DFT results

AuNa$_4$IBrCl (P2/m), -0.8% uniaxial strain along [001] by MACE-MPA-0 (machine-learned potential) => cell volume per atom 28.4 Å3/atom